DFT results

Crystal, Symmetry, Method, Result
Ta5NbRu4, C2/m, r²SCAN, bulk modulus B_0 251 GPa
raspite (PbWO4), P21/c, r²SCAN, B/G 2.02; longitudinal sound velocity 3.42 km/s; transverse speed of sound 1.87 km/s; mean sound speed 2.08 km/s; Debye temperature T_D 251 K; minimum lattice thermal conductivity 0.65 W/mK